amorphous MoO₃ with 4.1 OH/nm² (model of the native oxide on Mo), HfCl4 adsorbed on a full inhibitor layer of butylphosphonic acid (bound by BuPO3H2 + OH* → PC4H10O3* + H2O; 3.4 per nm²), 1.46 nm² supercell, gas pressure 10 Pa
functional: transition-state theory on HSE06-D3(BJ)//r2SCAN+rVV10
remark: not checked against measurements; a structure isn't fully relaxed; one patch of a glass that a learned potential made; with estimated vibrations
log10 of the equilibrium fractional coverage by the intact molecule, ignoring reactions (250 °C): -1.3

amorphous SiO₂ film surface with an areal OH density of 4.1/nm², tricarbonyl(trimethylenemethane)ruthenium adsorbed on a full inhibitor layer of CF3COOH (bound by CF3COOH + OH* → C2O2F3* + H2O; 3.4 per nm²), 1.45 nm² supercell, gas pressure 10 Pa
functional: transition-state theory on rev-vdW-DF2//r2SCAN+rVV10
remark: not checked against measurements; one patch of a glass that a learned potential made; the slab has a lower form; with estimated vibrations
log10 of the equilibrium fractional coverage by the intact molecule, ignoring reactions (250 °C): -9.6